Calculated properties

| Crystal | Symmetry | Case | Functional | Remark | Result |
|---|---|---|---|---|---|
| KNaCdSiS2Se2 | P1 | - | DFT-PBEsol | - | CBM effective mass 0.22 mₑ |
| Cd4HgSTe4 | R3m | - | TPSS | doubtful: it includes the strain energy of another functional's geometry | formation energy from the elements -0.36 eV/atom |
| K2MgGeSe2S2 | #5 | - | DFT-PBEsol | - | calculated bandgap 2.29 eV |
| Mg2LaAg | #216 | - | optB86b-vdW | - | lowest Γ-point phonon frequency excluding acoustic modes (imaginary reported as negative) 90.84 cm⁻¹ |
| Rh3Zn2Sb | #164 | +1% [11-20] uniaxial strain | DFT-r2SCAN | - | unit-cell edge length a 4.338 Å; lattice constant c 5.318 Å; mass density 10.68 g/cm³; ⟨d_NN⟩ 2.587 Å; shortest bond length from Sb to its first coordination sphere 2.641 Å; longest Sb bond length in the first coordination shell 2.659 Å |
| PdSnF6 | R-3 | - | DFT-PBEsol | without LO-TO splitting | maximum zone-center phonon frequency (no LO-TO splitting) 509 cm⁻¹ |
| Ag2Si | #166 | - | DFT-HSE06 | - | DOS within ~0.2 eV of E_F 0.192 states/eV per atom; arithmetic mean of the Voigt and Reuss shear moduli 31.03 GPa; VRH-averaged elastic modulus E 83.09 GPa; elastic stiffness constant C11 138.1 GPa; elastic stiffness constant C12 72.71 GPa; elastic stiffness constant C13 50.53 GPa |
| Cu2GeTe3 | Imm2 | -2% biaxial strain in the (010) plane | DFT-HSE06 | - | DOS within ~0.2 eV of E_F 0.053 states/eV per atom; E(ε) − E(0) 7.091 meV per atom; avg. in-plane stress (+ = tension) -2.148 GPa |
| CuAgZnSnS4 | I-4 | - | r²SCAN+D3(BJ)-ATM | - | alloy formation enthalpy from the I-42m parent compounds Cu2ZnSnS4 and Ag2ZnSnS4 6.014 meV per atom |
| Mg6SO3Se2 | #1 | - | SCAN+rVV10 | - | mean atomic volume 17.0 Å³/atom |
| Na6AgAuO2 | #187 | - | DFT-r2SCAN | - | lowest Γ-point phonon frequency excluding acoustic modes (imaginary reported as negative) -37.19 cm⁻¹ |
| Sr3PbTe4 | P4/mmm | - | TM | - | directional harmonic mean hole mass ⟨1/m_h*⟩⁻¹ 0.241 mₑ |
| Cu10InSn | #12 | (010) plane strained biaxially by -0.8% | HSE12s | - | calculated bandgap 0.00 eV |
| GaAlN2 | Pmm2 | - | DFT-PBEsol | - | formation energy from the elements -1.01 eV/atom |
| Sn4CGe3 | #115 | - | AM05 | - | formation energy from the elements 0.37 eV/atom |
| Ca2MgPd2 | #71 | - | DFT-PBEsol | - | mass density 4.779 g/cm³; ⟨d_NN⟩ 2.813 Å; unit-cell edge length a 4.304 Å; b-axis lattice constant 5.828 Å; lattice constant c 8.790 Å; average nearest-neighbor distance at the 3-coordinate Pd site 2.679 Å |
| YGa3N4 | R3m | - | PET-OMat-S (machine-learned potential) | without LO-TO splitting | maximum zone-center phonon frequency (no LO-TO splitting) 697 cm⁻¹ |
| Ti2W3 | R-3m | +3% biaxial strain in the (0001) plane, other dimensions held | MACE-MPA-0 (machine-learned potential) | - | E(ε) − E(0) 38.56 meV per atom; avg. in-plane stress (+ = tension) 11.85 GPa |
| RhIn | #166 | - | DFT-PBEsol | - | unit-cell edge length a 4.513 Å; lattice constant c 5.523 Å; mass density 11.13 g/cm³; ⟨d_NN⟩ 2.762 Å; mean separation ⟨d⟩ between indium and its 8 closest neighbors 2.763 Å |
| IrRu | Pmma | - | DFT (LDA) | - | DOS within ~0.4 eV of E_F 0.903 states/eV per atom; ΔE_mix vs. P63/mmc Ru and P63/mmc Ir -88.02 meV per atom |
| TiIn3 | I4/mmm | - | DFT-r2SCAN | - | mean atomic volume 21.0 Å³/atom |
| FeHfSb2 | #164 | - | AM05 | - | calculated bandgap 0.00 eV |
| Li5NBr2 | #71 | - | PET-OMat-S (machine-learned potential) | without LO-TO splitting | maximum zone-center phonon frequency (no LO-TO splitting) 642 cm⁻¹ |
| stannite Cu2CdSiTe4 | I-42m | -2% uniaxial strain along [100] | DFT-HSE06 | without LO-TO splitting | maximum zone-center phonon frequency (no LO-TO splitting) 370 cm⁻¹ |